{"compound": "cubic RbKO", "space_group": "F-43m, No. 216", "method": "LDA", "bulk modulus K [GPa]": 36}
{"compound": "K3Ag3P2", "space_group": "R-3m", "system": "on the lattice of K3Ag3As2", "method": "HSE06", "computed band-gap energy [eV]": 1.9}
{"compound": "rhombohedral Zn5S2SeTe2", "space_group": "R3m, No. 160", "method": "Stillinger-Weber (force field)", "elastic tensor component C44 [GPa]": 27.28, "Hill-averaged Poisson ratio": 0.335, "isotropic aggregate V_P [km/s]": 5.324, "polycrystalline transverse sound velocity [km/s]": 2.652, "θ_D from elastic constants [K]": 307.4}
{"compound": "rhombohedral KSnP", "space_group": "R3m, No. 160", "method": "HSE06", "computed direct gap E_g,dir [eV]": 1.548, "hole effective mass (harmonic mean over directions) [m_e]": 0.431}
{"compound": "monoclinic AlInS2Se", "space_group": "Cc, No. 9", "method": "r2SCAN", "cell volume per atom [A^3/atom]": 28}
{"compound": "cubic ScZrZn2", "space_group": "Fm-3m, No. 225", "method": "HSE06", "lowest q = 0 optical phonon frequency ν_opt (minus sign if imaginary) [cm⁻¹]": 142.6}
{"compound": "rhombohedral In2Al2P3Sb", "space_group": "R3m, No. 160", "system": "under biaxial strain of +2% in the (11-20) plane, other dimensions fixed", "method": "PET-OMat-S (machine-learned potential)", "lowest q = 0 optical phonon frequency ν_opt (minus sign if imaginary) [cm⁻¹]": 42.37}
{"compound": "α-tin", "system": "-2.4% (001) biaxial strain", "method": "r2SCAN", "ρ_calc [g/cm3]": 5.716, "mean distance to the closest neighbouring atom [Å]": 2.820, "minimum first-shell distance around Sn [Å]": 2.820, "distance from tin to the furthest atom in its first coordination sphere [Å]": 2.820, "ε_⊥ (normal to the (001) plane) [%]": 2.214, "experimental value": "unstrained Sn (gray tin, diamond type, Fd-3m): density 5.8 g/cm³"}
{"compound": "orthorhombic Y2ZnGa", "space_group": "Amm2, No. 38", "method": "r2SCAN", "cell volume per atom [A^3/atom]": 24}
{"compound": "tetragonal Y4RuCo", "space_group": "I422, No. 97", "method": "PBEsol", "bulk modulus K [GPa]": 76}
{"compound": "tetragonal TiPtAl2", "space_group": "P4/mmm, No. 123", "method": "HSE06", "remark": "doubtful: it includes the strain energy of another functional's geometry", "heat of formation [eV/atom]": -0.8}
{"compound": "trigonal RbPbSbCl6", "space_group": "P312, No. 149", "method": "vdW-DF3-opt1", "cell volume per atom [A^3/atom]": 33}
{"compound": "K2TlTaSe4", "space_group": "I-42m", "method": "r2SCAN", "unit-cell parameter a [Å]": 8.038, "c [Å]": 7.971, "ρ_calc [g/cm3]": 5.026, "mean distance to the closest neighbouring atom [Å]": 2.732, "minimum first-shell distance around Se [Å]": 2.407, "distance from selenium to the furthest atom in its first coordination sphere [Å]": 2.407}
{"compound": "trigonal W3SSe5", "space_group": "P3m1, No. 156", "system": "constrained to the Zr3SSe5 lattice", "method": "r²SCAN+rVV10", "remark": "without LO-TO splitting", "highest optical phonon frequency at Γ [cm⁻¹]": 268}
{"compound": "SrRhZnAl2", "space_group": "I4mm", "method": "HSE06", "cell volume per atom [A^3/atom]": 20}
{"compound": "PtNi2Cu3", "space_group": "P-6m2", "method": "LDA", "lowest q = 0 optical phonon frequency ν_opt (minus sign if imaginary) [cm⁻¹]": 56.98}
{"compound": "tetragonal AlB2N3", "space_group": "P-4m2, No. 115", "system": "+1.5% (001) biaxial strain", "method": "HSE06+BSE", "refractive index at λ = 589 nm from the Bethe–Salpeter equation": 2.197}
{"compound": "rhombohedral zinc silicon nitride", "space_group": "R3m, No. 160", "method": "MS2", "electron effective mass [m_e]": 0.22}
{"compound": "orthorhombic MgPd5", "space_group": "Cmmm, No. 65", "system": "+2.4% (001) biaxial strain", "method": "PET-MAD-S 1.6 (machine-learned potential)", "cell volume per atom [A^3/atom]": 15}
{"compound": "orthorhombic Cd3Zn2Se2Te3", "space_group": "Imm2, No. 44", "system": "-2% (010) biaxial strain", "method": "HSE06", "lowest q = 0 optical phonon frequency ν_opt (minus sign if imaginary) [cm⁻¹]": 28.85}
{"compound": "Fr2MoCuI6", "space_group": "Fm-3m", "system": "at 1.5 GPa", "method": "HSE06", "remark": "not the ground state", "lowest q = 0 optical phonon frequency ν_opt (minus sign if imaginary) [cm⁻¹]": 16.21}
{"compound": "rhombohedral In2SSe2", "space_group": "R-3m, No. 166", "method": "HSE06+D3", "computed direct gap E_g,dir [eV]": 1.402}
{"compound": "cubic PdCu4Sn", "space_group": "F-43m, No. 216", "method": "PET-OMAD-S (machine-learned potential)", "lowest q = 0 optical phonon frequency ν_opt (minus sign if imaginary) [cm⁻¹]": 38.17}
{"compound": "Cd2PbSSeTe", "space_group": "I4mm", "method": "PET-MAD-S 1.6 (machine-learned potential)", "bulk modulus K [GPa]": 47}
{"compound": "cubic CdMnCr4Se8", "space_group": "F-43m, No. 216", "method": "HSE06", "heat of formation [eV/atom]": -0.9}
{"compound": "orthorhombic Mn2Co3Al", "space_group": "Cmmm, No. 65", "system": "under biaxial strain of +2.25% in the (100) plane, other dimensions fixed", "method": "r2SCAN", "mean distance to the closest neighbouring atom [Å]": 2.473, "minimum first-shell distance around Al [Å]": 2.473, "distance from aluminum to the furthest atom in its first coordination sphere [Å]": 2.919}
{"compound": "ZnIn3AsTe4", "space_group": "P1", "method": "PBEsol", "bulk modulus K [GPa]": 32}
{"compound": "BaScAu2", "space_group": "P4/mmm", "method": "PBEsol", "intrinsic resistivity at 300 K [micro-ohm cm]": 35}
{"compound": "Na2YSbO4", "space_group": "P2/m", "method": "SevenNet-l3i5 (machine-learned potential)", "cell volume per atom [A^3/atom]": 14}
{"compound": "monoclinic K2ScSbTeS3", "space_group": "Pm, No. 6", "method": "SevenNet-0+D3(BJ) (machine-learned potential)", "cell volume per atom [A^3/atom]": 26}
{"compound": "MgLu2TiO6", "space_group": "R-3", "method": "r2SCAN", "remark": "without LO-TO splitting", "highest optical phonon frequency at Γ [cm⁻¹]": 725}
{"compound": "monoclinic K2NaH2F", "space_group": "Cm, No. 8", "system": "-2.4% (001) biaxial strain", "method": "r2SCAN", "cell volume per atom [A^3/atom]": 18}